polar Pca2₁ Hf$_{0.5}$Zr$_{0.5}$O$_{2}$ with cation-site fractions of 6.25% Y and 6.25% Ta, clamped to the polar phase's (001) plane at +2% biaxial strain, in its own lowest orientation, one quasi-random Hf14Zr14Y2Ta2O64 cell
functional: r2SCAN+rVV10
remark: not checked against measurements
energy relative to the polar orthorhombic Pca2_1 film: -11.7 meV per formula unit

SiO$_{2}$(101) (α-cristobalite, single SiOH: 4.9 nm⁻²), Sb atom (in I2Sb; bonded to 2 I, and to O of the surface) of the adsorbed product of the step O-H* + SbI3 → O-SbI2* + HI, coverage 0.61 per nm²
functional: r2SCAN ΔSCF on r2SCAN+rVV10 geometries
remark: its lab check passed, but had no case like this; its calibration, in a metal, may not carry over; the product may have lower forms; less sure, as electrons probably drifted into a level that the hole pulls down
Sb 3d5/2 binding energy (referenced to the vacuum level of the adsorbate-free surface, calibrated to one measured line): 536.22 eV

gaseous AsHMe, name: hydrido(methyl)arsenic
functional: binary-encounter-Bethe (BEB) theory on G0W0 levels//ωB97X-D3(BJ)
remark: not checked against measurements
total ionisation cross section σ$_{ion}$ for 10 eV electrons: 0.190 Å²
total ionisation cross section σ$_{ion}$ for 12 eV electrons: 0.753 Å²
total ionisation cross section σ$_{ion}$ for 15 eV electrons: 1.88 Å²
total ionisation cross section σ$_{ion}$ for 20 eV electrons: 3.83 Å²
total ionisation cross section σ$_{ion}$ for 30 eV electrons: 6.33 Å²
total ionisation cross section σ$_{ion}$ for 50 eV electrons: 7.90 Å²

amorphous Hf2Si2O5N2, reaction Hf-O + HCl → Hf-Cl + H-O of one molecule with one Hf-O bond, at one 2.02 Å bond picked for a low transition state, with the attacked Hf bonded to 3 O and 2 N, and the leaving O to 1 Si and 1 Hf at an angle of 104° to the bond
functional: r2SCAN on r2SCAN+rVV10 geometries
remark: the same calculation in r2SCAN+rVV10 missed its lab check on reaction energies; a learned potential made the glass; the search is unsure in glasses with a metal; the attacked bond doesn't fully break
ΔE$_{rxn}$ (vs. free molecule + empty glass, negative = favourable): 0.38 eV

amorphous phase of In-Ga-Zn-O with 2:3:1 cation stoichiometry, O atom (bonded to 2 Ga and 1 Zn; 3.21 Å from the defect) at an O vacancy holding two H (charge +2; as one H on metal and a hydroxyl; the missing O was bonded to 1 In, 2 Ga and 1 Zn; nearest metals Ga at 1.8 Å, Ga at 2.3 Å, In at 2.4 Å, Zn at 2.8 Å and Ga at 3.4 Å)
functional: r2SCAN
remark: not checked against measurements; a learned potential made the glass; without the cell's charged background, about 0.2 eV higher per unit of positive charge; with the core hole its sign may differ
initial-state O 1s core-level binding energy shift relative to the O average in the defect-free film: 0.26 eV
initial-state O 1s core-level shift (CLS) from the same atom's binding energy in the pristine structure: 0.35 eV

gaseous P(SiMe3)Cl2, name: dichloro(trimethylsilyl)phosphine
functional: ωB97X-D3(BJ)
R_P–Si: 2.273 Å
central atom–ligand distance d(P–Cl): 2.065 Å
θ(Cl–P–Cl): 102 degrees
angle between the P–Cl and P–Si bonds: 96 degrees

the transition state of the gas-phase abstraction SiH(CH3)3 + Cl → Si(CH3)3 + HCl, doublet path
functional: ωB97X-D3(BJ)
length of the breaking Si–H bond: 1.77 Å
Mayer bond order of the scissile silicon–hydrogen bond: 0.45
length of the forming Cl–H bond: 1.51 Å
BO_Mayer(Cl–H) of the forming bond: 0.53

CHCHNH(ads) → CHCHN(ads) + H(ads) on Al-terminated NiAl(100)
functional: RPBE//rev-vdW-DF2
activation barrier relative to the adsorbed reactant: 1.40 eV